First-principles data

Task: estimate the r²SCAN result for Ca on Hf's site next to Sc on Hf's site in monoclinic HfO2 (space group P21/c).
Answer: metastable transition level above valence band (-2/-3) 0.68 eV

Q: What does r²SCAN give for the (01-12) surface of SrGa3(BO3)4 (space group R32) (ending in half a plane of O over GaB, half a plane of O and O)?
A: The surface energy is 0.81 J/m².

Q: What does r²SCAN give for the tellurium-boron pair (Te_As–B_Ga) in ZB GaAs?
A: The lowest energy found relative to the nearest pair (charge +1, 4.7 Å apart) is 0.03 eV.

Q: What does r²SCAN give for the (101) face of MgZn2BeO4 (space group I-42m) (top layer a half layer of Be, then O, from the bulk band edges)?
A: The electron affinity is 3.76 eV.

Q: What does HSE give for a chlorine-for-oxygen substitution (Cl_O) in RbOH·H2O (space group Cmc2_1) (site at 0 0.16 0.49, multiplicity 4, Wyckoff letter a)?
A: The transition level above valence band (+1/-1) is 4.24 eV and the transition level below conduction band (+1/-1) is 1.90 eV.

Task: estimate the r2SCAN+rVV10 result for Ca4S3 (space group R-3m).
Answer: calculated band gap 0.00 eV

Task: estimate the r2SCAN with HSE06 band edges result for a lanthanum-for-calcium substitution (La_Ca) in Ca3MgO4 (space group Cmmm) (site at 0 0 0, multiplicity 2, Wyckoff letter a) (remark: further charges may be stable).
Answer: unpaired electrons (charge +1) 0.00 and unpaired electrons (charge 0) 1

Q: What does r²SCAN give for the (10-10) face of LaRh3Ga2 (space group P6/mmm) (top layer Ga, then 2 Rh and, on the other side, top layer LaRh, then Ga)?
A: The mean surface energy is 1.67 J/m² and the mean tensile surface stress averaged over directions is 0.9 N/m.

Task: estimate the r²SCAN result for the (10-10) surface of SrAu6In4 (space group P-6) (ending in half a plane of Au over Au and In).
Answer: work function 4.23 eV

Task: estimate the HSE result for the (111) face of La3Si6N11 (space group P4bm) (top layer a half layer of N, then La, from the bulk band edges).
Answer: ionization potential 6.11 eV

Task: estimate the r²SCAN result for a neutral vacancy on the oxygen sublattice (v_O) in AlVO4 (space group P-1) (2i, frac. coords. 0.16 0.6 0.93, μ_O at the O-rich limit).
Answer: unrelaxed formation energy 5.35 eV and change of net moment 2 μB

Task: estimate the r²SCAN result for the (21-31) face of Li2MoO4 (space group R-3) (top layer Li, then Li and O, from the bulk band edges).
Answer: ionization potential 7.42 eV